Task: estimate the HSE12s result for MoBr$_2$Cl$_2$ (space group C2/m, monoclinic).
Answer: max. atomic spin moment m$_s$ 0.932 Bohr magnetons

Q: What does r2SCAN meta-GGA give for the (11$\bar{2}$0) facet of MoBaF$_6$ (space group R$\bar{3}$m, rhombohedral) (7.5-Å-thick slab)?
A: The max. atomic spin moment m$_s$ is 1.224 Bohr magnetons.

Task: estimate the DFT (PBEsol) result for a (100) thin film of TiBa$_2$Se$_4$ (thickness ≈ 7 Å, indices referred to the ordered cell, Te substituted for the outermost Se) (remark: doubtful: the smearing may have much effect on the result).
Answer: max. atomic spin moment m$_s$ 0.153 Bohr magnetons

Q: What does HISS give for CsSmSe$_2$ (space group R$\bar{3}$m, rhombohedral)?
A: The max. atomic spin moment m$_s$ is 5.380 Bohr magnetons.

Q: What does HSE12 give for the (010) facet of NbCrCa$_2$O$_6$ (space group P2$_1$/c, monoclinic) (8.2-Å-thick slab) (remark: not the ground state)?
A: The max. atomic spin moment m$_s$ is 2.594 Bohr magnetons.

Task: estimate the r2SCAN meta-GGA result for MnYGeO$_5$ (space group P$\bar{1}$, triclinic).
Answer: max. atomic spin moment m$_s$ 3.365 Bohr magnetons

Task: estimate the rMS-RPBEl result for CrCsTe$_2$ (space group C2/m, monoclinic).
Answer: max. atomic spin moment m$_s$ 3.323 Bohr magnetons

Q: What does DFT (PBEsol) give for Rb4K8Tl4SeCl15 (space group Cm)?
A: The max. atomic spin moment m$_s$ is 0.430 Bohr magnetons.

Q: What does HSE03 give for an isolated sheet of CrSb$_3$S$_8$ (space group R$\bar{3}$m, rhombohedral) (2 monolayers)?
A: The max. atomic spin moment m$_s$ is 2.864 Bohr magnetons.

Q: What does HSE06 hybrid DFT give for MnCoCa$_3$O$_6$ (space group R$\bar{3}$c, rhombohedral)?
A: The max. atomic spin moment m$_s$ is 2.891 Bohr magnetons.

Q: What does HSE06+D3(BJ) give for a sheet of GdTe3 (space group Cmcm) (1 layer)?
A: The max. atomic spin moment m$_s$ is 7.096 Bohr magnetons.

Q: What does DFT (PBEsol) give for the (110) surface of Li2UBr6 (space group C2/m) (11.3 Å film)?
A: The max. atomic spin moment m$_s$ is 1.911 Bohr magnetons.

Task: estimate the GAM result for NiPdBaO$_4$ (space group Imma, orthorhombic) (remark: doubtful: it relaxed to a cell whose proportions differ from the given one's by over 8%).
Answer: max. atomic spin moment m$_s$ 1.456 Bohr magnetons

Task: estimate the HSE03 result for UV2O6 (space group P-31m).
Answer: max. atomic spin moment m$_s$ 1.159 Bohr magnetons

Task: estimate the r2SCAN meta-GGA result for CuMgSrF$_8$ (space group Cm, monoclinic).
Answer: max. atomic spin moment m$_s$ 0.718 Bohr magnetons and median optical excitation energy 1.175 eV

Q: What does DFT (PBEsol) give for the $\mathrm{Hf_{Ag}}$ defect in delafossite silver indium oxide (on 1 of 7 sublattice sites) (remark: doubtful: differences from other cells or methods may come from unequal k-meshes, smearings or other settings)?
A: The max. atomic spin moment m$_s$ is 0.052 Bohr magnetons.